First-principles data

Calculations on ordered InSe₀.₅S₀.₅ (R3m) with PBE+D3(BJ) yield a calculated widest DOS gap near the Fermi level EF of 0.440 eV and a calculated E_LUMO − E_HOMO of 0.440 eV.

Calculations on a (100) slab of InGa₂P₃ (I-4m2) (film 7.9 angstroms in thickness) with HSE06@PBE yield a calculated minimum direct energy gap of 2.276 eV.

Calculations on Sb at the Te position (Sb_Te) in TaTeF₂ (P4/mmm) (sublattice concentration 1/8) with DFT (PBEsol) yield a ΔE_sub of 0.60 eV.

With PBE+D2, we obtain for a 2D sheet of CdI2-type magnesium dibromide (thickness of 4 layers) an E_vac − E_VBM of 7.28 eV.

With PBE+D3(BJ), we obtain for a neutral Al vacancy (site 1 of 2) in InAl2BP4 (P3m1) (32-atom cell) (remark: doubtful: the moment doesn't fit the electron count, so bands are partly filled on this k-mesh) a calculated E_LUMO − E_HOMO of 0.000 eV.

With DFT (PBE), we obtain for a (110) slab of Heusler Co₂MnSi (Fm-3m) (film 7.8 angstroms in thickness) a D(E) averaged from about 0.2 eV below to about 0.2 eV above EF of 0.666 states/eV per atom, a spin polarisation near the Fermi level of 19.60 % and a maximum site-projected spin moment of 3.315 μ_B.

With PBE+D3(BJ), we obtain for a neutral Sn vacancy in Li5Sn2 (R-3m) (28-atom cell, Sn-rich) (remark: doubtful: it includes the strain energy of another functional's geometry) an E_form of 2.12 eV.

With DFT (r2SCAN), we obtain for the (11-20) surface of NiFe (P-6m2) (6.2 Å film) (remark: doubtful: it includes the strain energy of another functional's geometry) a surface energy per unit area of 2.19 J/m^2.

With DFT (PBE), we obtain for a neutral Te-site vacancy (V_Te) in PdTeSe (P3m1) (cell size N_atoms = 27) a D(E) averaged from about 0.4 eV below to about 0.4 eV above EF of 0.479 states/eV per atom.

With DFT (PBEsol), we obtain for Ti4Nb2C3N3 (Pm) a formation enthalpy of -1.27 eV atom⁻¹.

Calculations on O at the N position (O_N) (site 3 of 4) in InGa₂N₃ (R3) (dopant: O, 8.33%) with DFT (PBE) yield a lattice parameter along the a axis of 5.823 Å, a cell parameter along the c axis of 16.37 Å, a mean dopant-site bond length (CN = 4) of 2.155 Å and a volumetric strain based on volume per atom of 1.612 %.

With DFT (PBE), we obtain for BaSrTi2O6 (R3m) a ρ_calc of 5.350 g cm⁻³, a mean nearest-neighbor separation of 2.055 Å, a lattice parameter along the a axis of 5.664 Å, a cell parameter along the c axis of 13.96 Å, an average bond length from Ba to its 12 closest atoms of 2.840 Å and an average bond length from Sr to its 12 closest atoms of 2.842 Å.

With DFT (PBEsol), we obtain for neutral Se on the S site (Se_S) (site 2 of 3) in ordered ZnS₀.₅Se₀.₅ (P3m1) (cell size N_atoms = 48) an average outward displacement of the defect's nearest neighbors of 0.081 Å and a greatest distance moved by any host atom of 0.103 Å.

Calculations on the (110) surface of SiGe (Imm2) (3.4 Å film, hydrogen-capped) with DFT (PBE) yield an electron affinity (EA) of 3.13 eV.

With MACE-MPA-0 (machine-learned potential), we obtain for a neutral Se-site vacancy (V_Se) (site 4 of 4) in ordered CdSe₀.₈Te₀.₂ (Cm) (30-atom cell, chemical potentials of the pure elements) an E_form of 2.63 eV.

Calculations on In4AlP5 (R3m) with DFT (PBEsol) yield an electron effective mass of 0.06 m0.

Calculations on AlGaIn₂O₆ (R3) with MACE-MPA-0 (machine-learned potential) yield a volume of 11.0 Å³/atom.

With PBEsol+D3, we obtain for a sheet of Bi2Sb2Se3Te3 (Pm) (1 layer) (remark: doubtful) an E_vac − E_VBM of 5.78 eV.

Calculations on a (010) slab of TiPtSi₂ (Pmc2₁) (film 14.0 angstroms in thickness) with DFT (PBE) yield a mean nearest-neighbor separation of 2.424 Å, a slab thickness d between the centres of the outermost atoms of 13.50 Å and a minimum interatomic distance of 2.364 Å.

Calculations on a 2D sheet of MoReS₂Se₂ (Cm) (thickness of 2 layers) with PBE+D3(BJ) yield a D(E) averaged from about 0.2 eV below to about 0.2 eV above EF of 0.444 states/eV per atom.

Calculations on WC-type VN (P-6m2) with DFT (PBEsol) (remark: doubtful) yield a D(E) averaged from about 0.2 eV below to about 0.2 eV above EF of 0.153 states/eV per atom.

With DFT (r2SCAN), we obtain for a 2D sheet of aluminium trichloride (at an in-plane biaxial strain of +1%) an E_vac − E_VBM of 8.33 eV.

Calculations on P at the Se position (P_Se) in Cu₃Se₂ (P-42₁m) (dopant: P, 25%) with DFT (PBE) (remark: doubtful: the average over energy may be far from the value at the Fermi level itself, and can even change the other way) yield a D(E) averaged from about 0.4 eV below to about 0.4 eV above EF of 0.521 states/eV per atom.

With DFT (PBEsol), we obtain for Mo at the Ta position (Mo_Ta) in TaNbO₅ (Pm) (sublattice concentration 1/4) a net magnetic moment of the simulation cell (spin only) of 1 μ_B and a maximum site-projected spin moment of 0.436 μ_B.

With DFT (PBEsol), we obtain for Si at the In position (Si_In) in HgIn (R-3m) (12.5% Si doping, +2.4% biaxial strain in the (0001) plane) a lattice parameter along the a axis of 3.683 Å, a cell parameter along the c axis of 12.43 Å, a mean dopant-site bond length (CN = 6) of 2.813 Å and a volumetric strain based on volume per atom of -3.053 %.

Calculations on a (100) slab of ordered W₀.₅Mo₀.₅Si₂ (C2/m) (film 8.1 angstroms in thickness) with DFT (PBE) yield a D(E) averaged from about 0.2 eV below to about 0.2 eV above EF of 0.527 states/eV per atom.

Calculations on the (11-20) surface of HgMg3S2Se2 (P3m1) (8.3 Å film) with DFT-LDA (remark: doubtful: it includes the strain energy of another functional's geometry) yield a surface energy per unit area of 0.58 J/m^2.

Calculations on BiSbI₆ (R3) with DFT-LDA (remark: doubtful: it includes the strain energy of another functional's geometry) yield an alloy formation enthalpy from the R-3 parent compounds BiI₃ and SbI₃ of 0.372 meV atom⁻¹.

With DFT (PBEsol), we obtain for P at the N position (P_N) (site 3 of 3) in Ti₆CN₅ (P2/m) (dopant: P, 20%) a lattice parameter along the a axis of 5.349 Å, a cell parameter along the b axis of 3.051 Å, a cell parameter along the c axis of 7.575 Å, a mean dopant-site bond length (CN = 6) of 2.349 Å and a volumetric strain based on volume per atom of 9.715 %.

Calculations on a (110) slab of TiNbGa₂ (Pmmm) (film 11.4 angstroms in thickness) with DFT (PBE) yield a D(E) averaged from about 0.2 eV below to about 0.2 eV above EF of 0.882 states/eV per atom.

With RPBE, we obtain for a neutral Sb vacancy (next to 4 Ga) in InGa3Sb4 (Amm2) (32-atom cell, from the pure elements) (remark: doubtful: it includes the strain energy of another functional's geometry) an E_form of 2.63 eV.

Calculations on Ba₂TiNbS₆ (P-3m1) with DFT (PBEsol) yield a volume of 22.3 Å³/atom.